ordered Ge0.5Si0.5O2 in P21/c / PBEsol / calculated width of the largest electronic gap close to E_F: 2.980 eV / calculated occupied-unoccupied gap: 2.980 eV
TaMoS3Se in Cm / SOGGA11 / DOS near E_F (about ±0.4 eV): 0.368 states/eV per atom
Mg2Cd3STe4(100) surface in Imm2, 9.0 Å thin film / HSE06 / ionization potential (IP): 6.19 eV
Sc4ZrNi5 in P4/mmm / WC (remark: doubtful: it includes the strain energy of another functional's geometry) / formation enthalpy: -0.47 eV/atom
Rb2TeBr2Cl2I2 in C2/m / AM05 (remark: doubtful: it includes the strain energy of another functional's geometry) / ΔE_mix vs. I4/m Rb2TeBr4I2 and I4/m Rb2TeCl4I2: 0.749 meV per atom
ZrNiSi in Pnma / r2SCAN / cell volume per atom: 14.9 Å^3/atom
PbSe2 in I4/mcm, substitutional N impurity at the Se site, substitution level 1/16 / r2SCAN / energy of substitution: 3.10 eV
Zr3S(010) surface in Cmcm, 15.0 Å thin film / HSE06 / DOS near E_F (about ±0.2 eV): 0.727 states/eV per atom
GaAl3P2Sb2 in Cm / PBEsol (remark: doubtful: two programs disagree under PBEsol) / electron band mass: 0.17 m0
Ga3Al2P4Sb(010) surface in Imm2, 4.0 Å thin film / HISS (remark: doubtful: it includes the strain energy of another functional's geometry) / surface formation energy: 0.69 J m-2
ordered Sn0.25Ge0.75 in R3m, neutral Ge vacancy (site 4 of 6), 32-atom simulation cell / r2SCAN / DOS near E_F (about ±0.4 eV): 0.168 states/eV per atom
HfPt4S4Se6 in Cm, sheet, 1 monolayer / rVV10 / electron band mass: 0.53 m0
Rb2NaHgF6(100) surface in I4/m, 9.2 Å thin film / vdW-DF3-opt2 / work function Φ: 7.37 eV
NbWSe4 in Pm / PBEsol+DMFT / maximum dynamically screened moment of a d shell in the paramagnetic state: 0.141 Bohr magnetons / max. instantaneous d moment: 1.699 Bohr magnetons / quasi-particle mass in units of the bare band mass: 1.065
AgInSeTe(010) surface in Cc, 13.3 Å thin film / WC / conduction band minimum below the vacuum level: 4.35 eV
TiNb2TaC4 in P4/mmm / PBEsol / B_0: 317 GPa
InAl7N8 in Cm, neutral N interstitial, 32-atom cell, from the pure elements / PBEsol (remark: doubtful: the cell isn't fully relaxed) / defect formation enthalpy ΔH_f: 3.90 eV
Hf2CN4 in P-3m1 / WC / harmonic average of the effective mass of holes over crystal directions: 1.226 m0
VFeRh14 in P4/mmm, substitutional Pt impurity at the Rh site (site 4 of 5), substitution level 1/28 / PBEsol / DOS near E_F (about ±0.4 eV): 1.197 states/eV per atom / degree of spin polarisation around E_F: 3.13 % / net μ_spin per cell: 6.327 Bohr magnetons / largest single-site spin moment (m_max): 2.883 Bohr magnetons
Pd3Bi in Pmma, Mg substituting for Bi (site 2 of 2), 1 in 8 / PET-OMat-S (machine-learned potential) / energy of substitution: -0.91 eV
ScTiCu4GaAl in P4/mmm / LDA / DOS near E_F (about ±0.4 eV): 0.322 states/eV per atom
SnPS3 in R-3, sheet, 2 layers / r2SCAN+rVV10 / ionization potential (IP): 5.89 eV
ordered PdSe0.5S1.5(100) surface in P21, 11.5 Å thin film / HSE06 / conduction band minimum below the vacuum level: 4.33 eV
Hf3TaNi2 in Fmm2 / MS1 / DOS near E_F (about ±0.4 eV): 0.984 states/eV per atom